According to LDA, YbVO4 [#216] has a density of 2.93 g/cm³ and a states at Fermi level of 1.64 per eV per atom.

At the r2SCAN level, ZnNH [#9] shows a density of 4.27 g/cm³ and an energy above competing phases of 44 meV/atom.